DFT results

| formula | symmetry | case | theory | remark | total energy minus that of the R3m configuration in which 40% of pairs are unlike [meV per atom] |
|---|---|---|---|---|---|
| sodium bismuth sulfide (NaBiS2) | R3m, #160 | R3m ordered phase, 55% dissimilar pairs | r2SCANh | doubtful: it includes the strain energy of another functional's geometry | 18.36 |